Relaxed structures from a DFT study of the aqueous cleavage of the Si-C bond of SiF3-CH2Cl (a cluster model of a low-k film, as made or after a plasma) by F⁻; 3 further explicit waters

They can include metastable forms and fragments. Learned potentials proposed many of the starting structures.

The reactants' complex (1 C, 1 Cl, 4 F, 8 H, 3 O and 1 Si atoms, charge -1, singlet), relaxed in B3LYP-D4 in a continuum of water:
18
pbc="F F F"
F 2.362 -0.233 -0.358
Si 1.47 -1.452 0.141
F 2.408 -2.74 0.094
F 1.149 -1.204 1.678
C -0.037 -1.657 -0.889
Cl -1.032 -3.035 -0.255
F -1.974 0.796 -0.852
O -1.72 0.618 1.679
O 0.137 2.129 -1.376
O 0.622 2.154 1.399
H 0.235 -1.889 -1.929
H -0.671 -0.754 -0.877
H -1.856 0.647 0.68
H -1.539 -0.31 1.886
H -0.701 1.59 -1.221
H 0.738 1.533 -1.847
H 0.572 2.203 0.419
H -0.162 1.606 1.628

The products' complex (1 C, 1 Cl, 4 F, 8 H, 3 O and 1 Si atoms, charge -1, singlet), relaxed in B3LYP-D4 in a continuum of water:
18
pbc="F F F"
F 0.181 -1 2.231
Si 0.93 -1.802 1.011
F 2.389 -1.709 1.856
F -0.61 -1.972 0.25
C 0.208 2.228 0.671
Cl -1.542 2.665 0.842
F 0.989 -3.438 1.119
O -2.258 -0.137 -0.894
O 1.577 -0.995 -0.268
O 0.06 -0.138 -2.412
H 0.413 1.406 1.363
H 0.796 3.117 0.923
H -0.82 -0.017 -1.981
H -1.769 -0.795 -0.356
H -2.268 0.667 -0.348
H 0.375 1.921 -0.366
H 0.986 -0.759 -1.023
H 0.363 0.76 -2.618

An intermediate (1 C, 1 Cl, 4 F, 8 H, 3 O and 1 Si atoms, charge -1, singlet), relaxed in B3LYP-D4 in a continuum of water:
18
pbc="F F F"
F 0.182 1.947 0.268
Si 0.333 1.379 -1.276
F -0.03 2.401 -2.505
F -1.316 0.932 -1.211
C 1.003 -0.356 -1.598
Cl -0.157 -1.723 -1.869
F 1.937 1.949 -1.288
O -0.243 -1.869 1.806
O 1.411 0.304 2.336
O -2.451 -0.608 0.752
H 1.632 -0.651 -0.747
H 1.653 -0.328 -2.484
H 0.85 -0.485 2.15
H -1.056 -1.44 1.44
H 0.103 -2.4 1.072
H 1.072 0.978 1.724
H -2.841 0.011 1.388
H -2.083 -0.041 0.042

An intermediate (1 C, 1 Cl, 4 F, 8 H, 3 O and 1 Si atoms, charge -1, singlet), relaxed in B3LYP-D4 in a continuum of water:
18
pbc="F F F"
F 2.333 -1.41 -0.452
Si 1.239 -0.281 0.185
F 2.49 0.754 0.71
F 1.171 0.572 -1.279
C 1.219 -1.238 1.879
Cl -0.108 -0.834 3.094
F -0.13 -1.208 -0.363
O -1.88 1.879 -0.835
O -1.974 -0.49 -2.171
O -0.01 1.068 0.806
H 1.09 -2.312 1.698
H 2.151 -1.091 2.44
H -1.568 2.603 -1.4
H -1.984 1.098 -1.438
H -1.252 -0.821 -1.59
H -1.599 -0.485 -3.065
H -0.719 1.387 0.156
H -0.47 0.807 1.627

An intermediate (1 C, 1 Cl, 4 F, 8 H, 3 O and 1 Si atoms, charge -1, singlet), relaxed in B3LYP-D4 in a continuum of water:
18
pbc="F F F"
F -2.758 -0.571 -0.131
Si -1.345 0.259 -0.311
F -2.222 1.721 -0.168
F -0.535 -1.26 -0.384
C -0.831 0.823 -2.045
Cl 0.308 -0.21 -3.016
F -0.493 2.745 2.35
O 2.047 -2.093 -0.341
O -0.465 0.684 1.053
O 1.602 -0.747 2.027
H -1.73 0.947 -2.666
H -0.352 1.808 -1.971
H 2.645 -1.63 -0.947
H 1.148 -1.788 -0.583
H 0.257 0.083 1.385
H -0.505 1.908 1.799
H 1.337 -1.396 2.697
H 1.892 -1.284 1.251

A reactant or product on its own (1 C, 1 Cl, 3 F, 2 H and 1 Si atoms, singlet), relaxed in B3LYP-D4 in a continuum of water:
8
pbc="F F F"
F 0.837 0.939 1.628
Si 0.497 -0.28 0.665
F 1.878 -0.973 0.29
F -0.324 -1.328 1.534
C -0.419 0.25 -0.841
Cl -1.988 1.02 -0.369
H 0.161 0.984 -1.419
H -0.643 -0.61 -1.489
